Simulation summary

When interstitial N (in the electrode's outer plane that the polarization points towards; nearest its centre are N at 0.0 Å, W at 1.9 Å and W at 2.0 Å) in a stack of orthorhombic Hf0.5Zr0.5O2 capacitor with W(001) electrodes and 6.0 excess oxygen atoms per nm² is calculated with PBEsol on r2SCAN geometries (remark: atoms' shifts narrowly missed their lab check; one small model of the interface; the stack has a lower, rebuilt form; atoms move off their sites), the change in initial-state W 4f binding energy caused by the defect at one atom 1.9 Å from its centre is 0.32 eV, the change in initial-state W 4f binding energy caused by the defect at one atom 2.0 Å from its centre is 0.01 eV, the average initial-state W 4f BE shift due to the defect for 2 atoms 2.2 Å from its center is 0.27 eV, the change in initial-state O 1s binding energy caused by the defect at one atom 2.7 Å from its centre is -0.09 eV, the change in initial-state O 1s binding energy caused by the defect at one atom 3.0 Å from its centre is 0.09 eV and the change in initial-state Zr 3d binding energy caused by the defect at one atom 3.1 Å from its centre is -0.03 eV.